Computed values

r2SCAN meta-GGA predicts that monoclinic (P21/c) HfO2 with La on 12.5% of the cation sites and compensating vacancies on 3.12% of the O sites (clamped to the polar phase's (001) plane at +2% biaxial strain, in its own lowest orientation, one quasi-random Hf28La4O62 cell) (remark: not checked against measurements; the polar phase is strongly distorted) has an energy difference from the polar Pca2_1 film, E − E_film(Pca2_1) of -43.5 meV per formula unit.
r2SCAN on HSE06 geometries predicts that Ge on Al's site next to a vacancy of N in wurtzite AlN [P63mc] (charge +1, spin 1/2, about Cs symmetry, nucleus: N with 3 Al at 1.89 to 1.91 Å and 1 Ge at 1.93 Å, 1.93 Å from the atom with the most spin) has a ¹⁴N quadrupole coupling constant e²qQ/h of 1.66 MHz and a Voronoi atomic spin population ρ of 0.060 electrons.
DD-PBE0 on HSE06 geometries gives Si on Zr's site next to Sr on Zr's site in monoclinic ZrO2 [P21/c] (charge -1, spin 1/2, about C1 symmetry, nucleus: Si with 4 O at 1.62 to 1.69 Å, part of the defect, 3.07 Å from the atom with the most spin) (remark: this charge is never the stable one) a Voronoi atomic spin population ρ of -0.001 electrons.
LAK on r2SCAN geometries predicts that InAlP2 (P-4m2) containing 1.4×10²¹ Be atoms/cm³ in place of 12.5% of the In atoms (ordered alloy, periodic array of neutral dopants, at the undoped r2SCAN lattice, no spin-orbit coupling) (remark: the same calculation in HSE06 missed its lab check) has a computed energy gap change due to doping, between the band edges of host character of 0.016 eV.
DD-r2SCAN predicts that S_O–S_O in m-HfO2 (in its lowest form at each charge) (remark: not checked against measurements) has a P_min (q = +2, E_F at VBM), lowest principal value of the elastic dipole tensor P_ij (P > 0 for expansion) of 0.5 eV, an elastic dipole P_mid (intermediate eigenvalue, positive for outward expansion of the crystal), charge +2, E_F = VBM of 13.1 eV and a P_1 in the +2 charge state for E_F = E_v (elastic dipole principal values ordered P_1 ≥ P_2 ≥ P_3, positive for dilatation of the crystal) of 33.5 eV.
RPBE//r2SCAN+rVV10 gives the removal of one surface atom as Au(g) on initially bare Au(100), after adsorbing 5.9 H per nm² (1.34 nm² cell) (remark: not checked against measurements; an upper bound) an energy of removal at the most favourable site found, using surface ligands where any are needed of 2.89 eV.
PBE0-D3(BJ)/SMD//B3LYP-D4 predicts that acid hydrolysis by H3O⁺ of the Si–H bond of the silicon model cluster SiH2(SiH3)–H in water (3 further explicit waters, etchant at 1 mol/L, direct path with no adduct) (remark: this method missed its lab check; probably too high, as the hydronium must stay beside the bond) has a ΔG‡(25 °C, largest rise from reactants or any earlier minimum) of 127.0 kJ mol⁻¹ and a log10 of the pseudo-first-order Eyring rate constant per bond in s⁻¹ at 25 °C and 1 mol/L etchant of -9.5.
r2SCAN ΔSCF gives a random atom in amorphous Ga2O3 (a-Ga2O3) (defect-free) (remark: not checked against measurements; a learned potential made the glass) a mean Ga 2p binding energy of 16 sites minus that of all Ga atoms in the defect-free film of 0.02 eV, a XPS binding-energy shift of Ga 2p from the gallium average in the defect-free film (lowest value among 16 sites) of -0.30 eV, a maximum ΔE_B(Ga 2p) over 16 sites, referenced to the mean for Ga in the defect-free film of 0.38 eV, a Ga 2p ΔBE spread (1σ over 16 sites) of 0.20 eV, a site-averaged Ga 2p CLS in 4-fold oxygen coordination (8 sites, site BE minus mean Ga BE in the defect-free film) of 0.16 eV and a site-averaged Ga 2p CLS in 5-fold oxygen coordination (7 sites, site BE minus mean Ga BE in the defect-free film) of -0.11 eV.
rev-vdW-DF2 predicts that the reaction AlH2(iPr-amd)* → AlH(iPr-amd)* + H* on Co(0001) (iPr-amd: N,N'-diisopropylacetamidinate) (remark: this method puts whole depositions too far uphill) has a ΔE of reaction with adsorbates at infinite separation of -0.01 eV.
r2SCAN+rVV10 gives WCl5 adsorbed on Si(100)-(2×1) with one NH2 and one H per dimer, all NH2 on the same side of the row (coverage 0.85 per nm², intact) (remark: the gap nearly closes, so it's sensitive to the cell and method) a slab deformation energy of 0.41 eV, a molecular deformation energy on adsorption of 0.54 eV, an interaction energy between the deformed adsorbate and the deformed surface of -2.64 eV, a nonlocal dispersion component of E_ads of -0.46 eV, a change in zero-point vibrational energy on adsorption of 0.02 eV and a largest harmonic wavenumber of the adsorbed species of 385 cm⁻¹.
transition-state theory with Eckart tunneling on r2SCAN-D4//ωB97X-D3(BJ) predicts that the gas-phase ligand exchange MoCp2Cl2 + Al(CH3)3 → Mo(CH3)Cp2Cl + Al(CH3)2Cl (remark: not checked against measurements; spin-contaminated; a far lower saddle may exist; another path may be far faster) has a log₁₀ of the rate coefficient in cm³ molecule⁻¹ s⁻¹ at 100 °C in the high-pressure limit of -18.6, a log₁₀ of the rate coefficient in cm³ molecule⁻¹ s⁻¹ at 200 °C in the high-pressure limit of -18.0, a log₁₀ of the rate coefficient in cm³ molecule⁻¹ s⁻¹ at 300 °C in the high-pressure limit of -17.5 and a log₁₀ of the rate coefficient in cm³ molecule⁻¹ s⁻¹ at 400 °C in the high-pressure limit of -17.2.
ωB97M-V//ωB97X-D3(BJ) predicts that the gas-phase dissociation Zr(OMe)3(OSiMe3)⁺ → Zr(OMe)2(OSiMe3) + OCH3⁺ (rearranged) (remark: not checked against measurements) has a 0 K dissociation energy of 3.25 eV.
HSE06 hybrid DFT gives Ga on Mg's site in MgO [Fm-3m] (net spin 0 μB at charge +1 and 1 μB at charge 0) (remark: one charge is never the lowest (negative U); such values missed their lab check) a reorganisation energy λ for q = +1, starting at the q = 0 equilibrium geometry of 1.82 eV, a Huang–Rhys factor in charge state +1, starting from the geometry of charge state 0 of 24, an effective vibrational quantum ħΩ at charge +1 along the generalized coordinate Q between charge states +1 and 0 of 71 meV, an effective vibrational quantum ħΩ at charge 0 along the generalized coordinate Q between charge states +1 and 0 of 64 meV and a luminescence band width at 0 K for capture of a hole by the defect with charge 0 of 0.85 eV.
HSE06 hybrid DFT predicts that H_i defect in amorphous In-Mg oxide, cation ratio In:Mg = 5:1 (remark: a learned potential made the glass; not checked against measurements; some of its traps are shallow in r2SCAN, and may ionise in a larger cell) has an inter-site SD of the energy change on going from the hydride to a hydroxyl beside two trapped electrons at net charge -1 of 0.49 eV.
r2SCAN meta-GGA gives an O atom (bonded to 1 Ga and 2 Zn; 2.71 Å from the defect) at an O vacancy with one H 2.2 Å away (charge -1; as H on metal; the missing O was bonded to 2 Ga and 2 Zn; the metals nearest to the vacant site are Ga at 1.4 Å, Ga at 1.6 Å, Zn at 2.1 Å, Zn at 2.6 Å and Zn at 2.7 Å) in gallium zinc oxide (amorphous, 1 Ga per 1 Zn) (remark: such values missed their lab check; a learned potential made the glass; metals trap two of the electrons) a ¹⁷O quadrupolar coupling constant C_Q of 4.92 MHz and an EFG asymmetry parameter η of 0.48.
r2SCAN ΔSCF on HSE06 geometries gives a Ge atom (bonded to 1 O at 1.82 Å and 2 Ge at 2.44 to 2.47 Å; 2.0 Å from the defect's centre; 0.8 Å into the Ge from the interface) at interstitial H (charge -1; 1.0 Å into the amorphous GeO2 from the interface) in a stack of GeO2/Ge(001) stack (remark: atoms' shifts narrowly missed their lab check; one small model of the interface; includes a wider rearrangement of the stack; atoms move off their sites; the H stays a proton, with its electrons on the stack's own atoms) a Ge 2p CLS vs. the average BE inside defect-free Ge of -0.82 eV.
r2SCAN+rVV10//rev-vdW-DF2 predicts that the reaction MoO2Br2(g) + 9 SiH2I2(g) → MoSi2(s) + 2 SiI3OH(g) + 4 SiHI3(g) + SiBr2(g) + 6 H2(g) (remark: this method missed its lab check, putting depositions too far uphill) has a ΔE_elec of reaction of -3.00 eV, a reaction free energy ΔG(T = 200 °C, p_i = 1 bar for each gas) of -4.16 eV, a reaction free energy ΔG(T = 300 °C, p_i = 1 bar for each gas) of -4.40 eV and a reaction free energy ΔG(T = 400 °C, p_i = 1 bar for each gas) of -4.66 eV.
r2SCAN+rVV10+SOC predicts that free-standing SnO monolayer with an Cl adatom (remark: an unsure charge correction; such values missed their lab check) has a (-/2-) thermodynamic transition level above the valence band edge of 4.04 eV, a (-/2-) thermodynamic transition level below the conduction band edge of -0.63 eV and a defect level ε(-1/-2) with respect to the vacuum level of -1.82 eV.
r2SCAN on HSE06 geometries gives N_O–H_i in alpha-quartz GeO2 (charge +1, spin 1/2, about C1 symmetry, nucleus: O with 2 Ge at 1.74 to 1.75 Å, 3.27 Å from the atom with the most spin) a ¹⁷O quadrupolar coupling constant C_Q of -7.03 MHz and a Voronoi atomic spin population ρ of 0.011 electrons.
r2SCAN meta-GGA gives Mg-doped monoclinic HfO2 (P21/c) with 3.12% of cation sites doped, charge-compensating O vacancies on 1.56% of O sites and uncompensated O vacancies on a further 3.12% (stress-free, one quasi-random Hf31MgO61 cell) (remark: not checked against measurements) a mean static relative permittivity at constant strain of 17.6, an ε_∞ (mean) of 4.85, a smallest principal value of ε_r^S (static) of 14.7, an intermediate principal clamped static permittivity ε^S of 18.3 and an ε_max^S (static, largest principal value) of 19.9.
r2SCAN+rVV10//rev-vdW-DF2 predicts that (CH3)2NNH2* dissociation to CH3N(CH2)NH2* + H* on PF3/Mo(110) with 3.6 PF3 species/nm² (1.12 nm² cell) (remark: the same calculation in rev-vdW-DF2 missed its lab check on clean surfaces' barriers; any barrier to entering the layer is left out) has an E_a,app (from the gas-phase reactant) of -1.74 eV.
DD-r2SCAN + one-dimensional multiphonon theory with HSE06 coupling predicts that In_Ga–H_i in GaN (net spin 1 μB at charge 0 and 0 μB at charge -1, in a metastable form at charge 0) (remark: one charge is never the lowest (negative U); the pair isn't bound at some charges; other routes probably dominate; such values missed their lab check badly, and real capture can be far faster) has a σ_p(T = 300 K) for direct multiphonon capture of a hole at a defect of charge -1 of 4.7e-21 cm².
ωB97M-V//ωB97X-D3(BJ) gives the gas-phase conversion of CoCl2 to Co(SiCl3)Cl via silylation by SiHCl3 with release of HCl (remark: not checked against measurements; the saddle lies below the separated products) a Δ‡H at 298 K (quartet path, vs. separated reactants) of 131.8 kJ mol⁻¹.
harmonic transition-state theory on rev-vdW-DF2 predicts that the reaction Ru(chd)(CO)3* → Ru(cyclo[CH2CHCHCHCHCH])(CO)3* + H* on Al-terminated RuAl(100) precovered with 4.3 C2H5 per nm² (1.61 nm² cell, chd: 1,3-cyclohexadiene) (remark: this method missed its lab check on clean surfaces' barriers; the barrier may be too high, as the path starts above the reactants' lowest state; no saddle was found on the path; may be too fast, as any rise to the separated fragments isn't counted) has a log10 of the forward rate constant in s⁻¹ at 200 °C of -8.9, a log10 of the forward rate constant in s⁻¹ at 300 °C of -5.2, a log10 of the forward rate constant in s⁻¹ at 400 °C of -2.6 and a log10 γ (reaction probability per gas-phase collision with the surface, no blocking by the layer, 300 °C) of -18.1.